Simulation summary

At the PET-OMAD-S (machine-learned potential) level, VW4 [R-3m] shows a shear modulus (VRH average) of 106.6 GPa, a Young's modulus E in the Hill approximation of 282.7 GPa, a single-crystal elastic constant C11 of 414.0 GPa, a single-crystal elastic constant C12 of 201.3 GPa, a single-crystal elastic constant C13 of 199.4 GPa and a single-crystal elastic constant C33 of 413.1 GPa.

According to PET-OMat-S (machine-learned potential), BaTi2P2 [I4/mmm] has a shear modulus (VRH average) of 35.63 GPa, a Young's modulus E in the Hill approximation of 88.61 GPa, a single-crystal elastic constant C11 of 104.8 GPa, a single-crystal elastic constant C12 of 45.81 GPa, a single-crystal elastic constant C13 of 31.52 GPa and a single-crystal elastic constant C33 of 93.71 GPa.

At the DFT (PBEsol) level, Be2Cd2HgSe5 [R3m] shows a shear modulus (VRH average) of 19.56 GPa, a Young's modulus E in the Hill approximation of 52.64 GPa, a single-crystal elastic constant C11 of 77.04 GPa, a single-crystal elastic constant C12 of 38.12 GPa and a single-crystal elastic constant C13 of 42.53 GPa.

According to SevenNet-l3i5 (machine-learned potential), ZnVGe [P4/nmm] has a shear modulus (VRH average) of 27.61 GPa, a Young's modulus E in the Hill approximation of 76.79 GPa, a single-crystal elastic constant C11 of 141.5 GPa, a single-crystal elastic constant C12 of 97.56 GPa, a single-crystal elastic constant C13 of 89.84 GPa and a single-crystal elastic constant C33 of 232.9 GPa.

At the PET-OMat-S (machine-learned potential) level, Ti2CuPb [P4/mmm] shows a shear modulus (VRH average) of 44.96 GPa, a Young's modulus E in the Hill approximation of 117.4 GPa, a single-crystal elastic constant C11 of 135.2 GPa, a single-crystal elastic constant C12 of 75.91 GPa, a single-crystal elastic constant C13 of 83.49 GPa and a single-crystal elastic constant C33 of 154.8 GPa.

At the DFT (PBEsol) level, Cd2Hg2Se3S [C2] shows a shear modulus (VRH average) of 15.15 GPa, a Young's modulus E in the Hill approximation of 41.54 GPa, a maximum zone-centre vibrational frequency of the computational cell of 263.3 1/cm, a formation energy referenced to the I-42d phases of CdHgSe2 and CdHgS2 of 2.504 meV atom⁻¹, a Poisson's ratio νH in the Hill approximation of 0.371 and a longitudinal sound velocity vl (polycrystalline) of 3.314 km/s.

According to PET-OMat-S (machine-learned potential), TaWPt6 [P-6m2] has a shear modulus (VRH average) of 95.17 GPa, a Young's modulus E in the Hill approximation of 254.5 GPa, a single-crystal elastic constant C11 of 394.7 GPa, a single-crystal elastic constant C12 of 194.6 GPa, a single-crystal elastic constant C13 of 187.0 GPa and a single-crystal elastic constant C33 of 417.6 GPa.

According to PET-MAD-S 1.6 (machine-learned potential), Pt2CuAl [Pmmm] has a shear modulus (VRH average) of 78.11 GPa, a Young's modulus E in the Hill approximation of 204.9 GPa, a relative energy vs. the I4/mmm polymorph of 26.24 meV atom⁻¹, a Poisson's ratio νH in the Hill approximation of 0.311, a longitudinal sound velocity vl (polycrystalline) of 4.446 km/s and a shear sound speed (polycrystalline) of 2.326 km/s.

At the DFT (PBEsol) level, Cs2InAs [Amm2] shows a shear modulus (VRH average) of 4.36 GPa, a Young's modulus E in the Hill approximation of 11.89 GPa, a Poisson's ratio νH in the Hill approximation of 0.363, a longitudinal sound velocity vl (polycrystalline) of 2.119 km/s and a shear sound speed (polycrystalline) of 0.983 km/s.

According to PET-OMAD-S (machine-learned potential), Cd3HgS2Se2 [Pmm2] has a shear modulus (VRH average) of 14.68 GPa, a Young's modulus E in the Hill approximation of 40.43 GPa, a Poisson's ratio νH in the Hill approximation of 0.377, a longitudinal sound velocity vl (polycrystalline) of 3.535 km/s, a shear sound speed (polycrystalline) of 1.571 km/s and a θD from the mean sound velocity of 177.0 K.

According to DFT (PBEsol), Rb6Au2IBr3 [C2] has a shear modulus (VRH average) of 5.93 GPa, a Young's modulus E in the Hill approximation of 15.32 GPa, a Poisson's ratio νH in the Hill approximation of 0.291, a longitudinal sound velocity vl (polycrystalline) of 2.184 km/s and a shear sound speed (polycrystalline) of 1.185 km/s.

According to PET-OMat-S (machine-learned potential), La4GePTe2 [P2/m] has a shear modulus (VRH average) of 31.64 GPa, a Young's modulus E in the Hill approximation of 80.07 GPa, a Poisson's ratio νH in the Hill approximation of 0.265, a longitudinal sound velocity vl (polycrystalline) of 4.068 km/s, a shear sound speed (polycrystalline) of 2.299 km/s and a θD from the mean sound velocity of 240.5 K.

According to MACE-MPA-0 (machine-learned potential), CuAg3Ge2S4Te2 [P1] has a shear modulus (VRH average) of 13.14 GPa, a Young's modulus E in the Hill approximation of 35.89 GPa, a maximum zone-centre vibrational frequency of the computational cell of 340.4 1/cm, a formation energy referenced to the Imm2 phases of Ag2GeS2Te and Cu2GeS2Te of 2.570 meV atom⁻¹, a Poisson's ratio νH in the Hill approximation of 0.366 and a longitudinal sound velocity vl (polycrystalline) of 3.490 km/s.

At the EAM (force field) level, NiCu2Al [F-43m] shows a shear modulus (VRH average) of 28.16 GPa, a Young's modulus E in the Hill approximation of 77.83 GPa, a single-crystal elastic constant C11 of 115.9 GPa, a single-crystal elastic constant C12 of 106.7 GPa, a single-crystal elastic constant C44 of 73.25 GPa and a Poisson's ratio νH in the Hill approximation of 0.382.

According to r2SCAN meta-GGA, ZrSSe [Pnma] has a shear modulus (VRH average) of 35.59 GPa, a Young's modulus E in the Hill approximation of 92.68 GPa, a Poisson's ratio νH in the Hill approximation of 0.302, a longitudinal sound velocity vl (polycrystalline) of 4.954 km/s and a shear sound speed (polycrystalline) of 2.639 km/s.

At the PET-OMat-S (machine-learned potential) level, CoPt2Si6 [P-3m1] shows a shear modulus (VRH average) of 32.64 GPa, a Young's modulus E in the Hill approximation of 91.32 GPa, a single-crystal elastic constant C11 of 203.0 GPa, a single-crystal elastic constant C12 of 113.3 GPa, a single-crystal elastic constant C13 of 127.0 GPa and a single-crystal elastic constant C33 of 216.0 GPa.